With r²SCAN+rVV10//rev-vdW-DF2, we obtain for the reaction 1/2 [CoCl2]2(g) + 5/3 SiH3CH3(g) → CoSi(s) + 2/3 SiCl3CH3(g) + 5/2 H2(g) + CH3(g) (remark: this method missed its lab check, putting depositions too far uphill) an electronic reaction energy of -1.14 eV, a reaction free energy with each gas at 1 bar (200 °C) of -2.17 eV, a reaction free energy with each gas at 1 bar (300 °C) of -2.34 eV and a reaction free energy with each gas at 1 bar (400 °C) of -2.52 eV.